DFT results

According to r2SCAN+rVV10, GeNTe [Cm, monoclinic] has a shortest N–N bond length of 1.09 angstrom and a first-neighbor distance r(Ge–Te) of 2.73 angstrom.
According to r²SCAN, Ca2CoPdN [P4/mmm, tetragonal] has a first-neighbor distance r(Co–N) of 1.77 angstrom, a first-neighbor distance r(Ca–N) of 2.50 angstrom and a first-neighbor distance r(Ca–Pd) of 3.06 angstrom.
At the r²SCAN level, Ti5Fe4Cu [P4/mmm] shows a first-neighbor distance r(Ti–Fe) of 2.54 angstrom and a first-neighbor distance r(Ti–Cu) of 2.66 angstrom.
According to r²SCAN, CoPd12In3 [P4/mmm, tetragonal] has a first-neighbor distance r(Co–Pd) of 2.70 angstrom, a shortest Pd–Pd bond length of 2.70 angstrom and a first-neighbor distance r(Pd–In) of 2.81 angstrom.
According to r2SCAN+U+rVV10, Cs2NiAuBr6 [I4/mmm, tetragonal] has a first-neighbor distance r(Ni–Br) of 2.40 angstrom, a first-neighbor distance r(Au–Br) of 2.57 angstrom and a first-neighbor distance r(Cs–Br) of 3.72 angstrom.
According to r²SCAN, Li2Mg2Rh2InGa [P-4m2, tetragonal] has a first-neighbor distance r(Mg–Rh) of 2.65 angstrom, a first-neighbor distance r(Rh–Ga) of 2.65 angstrom, a first-neighbor distance r(Li–Mg) of 2.66 angstrom and a first-neighbor distance r(Li–In) of 2.77 angstrom.
According to r2SCAN+rVV10, Rb3TlNp2Te6 [C2/m, monoclinic] has a first-neighbor distance r(Np–Te) of 3.10 angstrom, a first-neighbor distance r(Tl–Te) of 3.32 angstrom and a first-neighbor distance r(Rb–Te) of 3.52 angstrom.
At the r²SCAN level, La5Si2BO13 [Pm, monoclinic] shows a first-neighbor distance r(B–O) of 1.48 angstrom, a first-neighbor distance r(Si–O) of 1.61 angstrom and a first-neighbor distance r(La–O) of 2.29 angstrom.
According to r²SCAN, LaNi2In2 [C2/m, monoclinic] has a shortest Ni–Ni bond length of 2.51 angstrom, a first-neighbor distance r(Ni–In) of 2.64 angstrom and a first-neighbor distance r(La–Ni) of 2.73 angstrom.
At the r2SCAN+rVV10 level, SrAg4Br8 [R-3m, rhombohedral] shows a first-neighbor distance r(Ag–Br) of 2.70 angstrom and a first-neighbor distance r(Sr–Br) of 3.00 angstrom.
According to r²SCAN, YAlCO [P63mc, hexagonal] has a first-neighbor distance r(Al–O) of 1.80 angstrom, a first-neighbor distance r(Al–C) of 2.12 angstrom and a first-neighbor distance r(Y–O) of 2.28 angstrom.
According to r²SCAN, Mn2TiSn [Fm-3m, cubic] has a first-neighbor distance r(Mn–Sn) of 2.76 angstrom and a first-neighbor distance r(Mn–Ti) of 2.76 angstrom.